Simulation summary

When InP (F-43m) with Sn on 6.25% of the P sites (1.2×10²¹ cm⁻³) (periodic array of neutral dopants, at the undoped r2SCAN+rVV10 lattice, site symmetry -43m) is calculated with DFT-r2SCAN (remark: not checked against measurements), the avg. NN bond length at the Sn atom is 2.707 angstrom, the deviation of the tin position from the ideal site is 0.00 angstrom and the mean bond distance between the atom to be replaced and its first neighbours in the perfect host crystal is 2.549 angstrom.